DFT results

LDA predicts that a silicon-for-gallium substitution in In3GaTeSe3 [P3m1, trigonal] (1 in 4) (remark: doubtful) has a total magnetic moment per cell of 0.201 μ_B and a largest local magnetic moment (spin contribution) of 0.014 μ_B.